First-principles data

Crystal  Space group  System  Functional  Remark  Result
In-Zn-O in the amorphous phase (In:Zn at. ratio 1:1)  -  O atom (bonded to 3 In and 1 Zn; 3.80 Å from the defect) at interstitial H (charge +1; as a hydroxyl; nearest metals In at 2.3 Å, Zn at 2.5 Å, In at 2.6 Å, In at 2.6 Å and In at 2.9 Å)  r²SCAN  such values missed their lab check; a learned potential made the glass  quadrupole coupling C_Q of ¹⁷O 2.44 MHz; field-gradient asymmetry η 0.66
densified non-crystalline SiO2  -  one HF molecule, most stable site in a single supercell, center 2.58 Å from the nearest unperturbed host atom, shortest guest–host distance d(H–O) = 1.66 Å, static  r²SCAN+rVV10  the glass is a bond-switching model  Bader charge of the molecule -0.04 e; bond length in the molecule 0.954 Å; largest displacement of an atom of the glass 0.05 Å; strain energy of the glass 0.07 eV
the gas-phase dissociative ionization e⁻ + GaMe(OSiMe3) → Ga(OSiMe3)⁺ + CH3 + 2 e⁻  -  -  PBE0-D3(BJ)//ωB97X-D3(BJ)  not checked against measurements  thermochemical threshold energy at 0 K 9.51 eV
Cu2O(100) with 5.6 bridging OH per nm² (a model of copper's native oxide)  -  reaction O-H* + MoCl5 → O-MoCl4* + HCl at a full inhibitor layer of acetylacetone (enol) (bound by Hacac + OH* → C5H7O2* + H2O; 2.8 per nm²), less one molecule per cell,, 1.43 nm² cell  optB88-vdW//r²SCAN+rVV10  not checked against measurements; an unconfirmed saddle  transition-state energy (relative to the separated reactants) -1.24 eV; activation barrier (from the adsorbed state) 0.93 eV; shift of the transition-state energy by the inhibitor (inhibited less uninhibited surface, each at its best site) 0.49 eV
gas-phase reaction [InMe2F]2 → 2 InMe2F  -  -  a collision-limit estimate on r²SCAN-D4//PBE0-D3(BJ)  not checked against measurements  log10 of an upper bound on the high-pressure rate constant in s⁻¹ (200 °C) -2.9; log10 of an upper bound on the high-pressure rate constant in s⁻¹ (300 °C) 0.9; log10 of an upper bound on the high-pressure rate constant in s⁻¹ (400 °C) 3.5
gaseous NF2Cl⁺  -  doublet, cation of: chlorodifluoroamine  ωB97X-D3(BJ)  -  harmonic wavenumber (mode 1 of 6 in ascending order) 394 cm-1; harmonic wavenumber (mode 2 of 6 in ascending order) 445 cm-1; harmonic wavenumber (mode 3 of 6 in ascending order) 514 cm-1; harmonic wavenumber (mode 4 of 6 in ascending order) 757 cm-1; harmonic wavenumber (mode 5 of 6 in ascending order) 1196 cm-1; harmonic wavenumber (mode 6 of 6 in ascending order) 1234 cm-1
polar dissociation of an isolated ZrCl3Br molecule to ZrCl2Br⁺ and Cl⁻ by electron impact  -  -  ωB97M-V//ωB97X-D3(BJ)  not checked against measurements  thermochemical threshold energy at 0 K 9.10 eV
zinc-blende aluminum arsenide  F-43m  Al antisite on the As site, lowest-energy configuration for each charge state  DD-r²SCAN  not checked against measurements  transition level above valence band (+1/0) 0.84 eV; pressure coefficient of the transition level's height above the valence band (+1/0) -2 meV/GPa; pressure coefficient of the transition level's depth below the conduction band (+1/0) -16 meV/GPa
a shorted capacitor of polar (Pca21) HfO2 (001) between V(110) electrodes  -  8 cation planes thick, bcc V strained to fit the film, abrupt single-domain model, polarization counted from cubic fluorite  r²SCAN+rVV10  not checked against measurements  out-of-plane polarization in the film's middle as a share of the bulk's 95 %
monoclinic ZrO2  P21/c  Se on O's site, in its lowest form at each charge  HSE06  the supercell may bias an open shell's anisotropy; not checked against measurements  lowest principal value of the elastic dipole (positive if it expands the crystal) (charge -1, Fermi level at the valence band top) 0.9 eV; middle principal value of the elastic dipole (positive if it expands the crystal) (charge -1, Fermi level at the valence band top) 13.5 eV; highest principal value of the elastic dipole (positive if it expands the crystal) (charge -1, Fermi level at the valence band top) 27.6 eV
a single Rh adatom at a B step (with a triangular microfacet) of Rh(111)  -  -  transition-state theory on r²SCAN+rVV10 with PBEsol's prefactor  this method missed its lab check on barriers; the slab's magnetism may be an artefact  rate per path of hopping along the step's foot (25 °C) 120 s⁻¹; rate per path of hopping along the step's foot (100 °C) 13000 s⁻¹; rate per path of hopping along the step's foot (250 °C) 2.7e+06 s⁻¹; rate per path of hopping along the step's foot (400 °C) 5.2e+07 s⁻¹
wurtzite AlN doped with 8.33% Cr on the cation sites  -  unstressed, disorder represented by a single Al44Cr4N48 quasirandom cell  r²SCAN+rVV10  the cell is held, and may deform if free  static permittivity perpendicular to c (at fixed strain) 9.17; static permittivity along c (at fixed strain) 10.17